With DFT (r2SCAN), we obtain for RhGe2 (space group I4/mcm, #140) (spin-restricted) a density of 8.76 g/cm³, a cohesive energy of 4.65 eV/atom and a states at Fermi level of 0.354 per eV per atom.